DFT results

* diamond-cubic Ge in Fd-3m, C on Ge's site next to a vacancy of Ge, at the measured lattice, charge -3, spin 1/2, about Cs symmetry, nucleus: Ge with 3 Ge at 2.50 to 2.51 Å, 4.12 Å from the atom with the most spin, mean of 2 alike: DD-PBE0 on HSE06 geometries (remark: the isotropic part lacks core polarization) isotropic hyperfine coupling A_iso of the ⁷³Ge nucleus -11.3 MHz, uniaxial part (A∥ − A_iso)/2 of the Ge-73 hyperfine tensor -0.55 MHz
* rutile GeO2 in P42/mnm, Rh on the Ge site (RhGe), charge +1, spin 1, about D2h symmetry, nucleus: Ge with 6 O at 1.87 to 1.95 Å, 3.47 Å from the atom with the most spin, mean of 4 alike: HSE06 (remark: the isotropic part lacks core polarization) isotropic hyperfine coupling A_iso of the ⁷³Ge nucleus 0.97 MHz, uniaxial part (A∥ − A_iso)/2 of the Ge-73 hyperfine tensor -0.03 MHz